A loss peak (mostly the antisymmetric C-H stretch of CH3 bonded to Al) in the infrared difference spectrum (after less before, reacting groups only, field normal to the surface, 20 cm-1 line width) of the step AlMe2* → AlMe* + Me* (earlier: AlMe3 monomer dissociates at its bond to Me) on bare a-InGaZnO4 (amorphous InGaZnO4) surface (computational cell 1.2 nm² in area) was studied in r2SCAN+rVV10 (remark: not checked against measurements; one small patch, and a learned potential made the glass; the product may have lower forms), where its infrared intensity lost (per cell, as that of one line of the same height) equals 10 km/mol.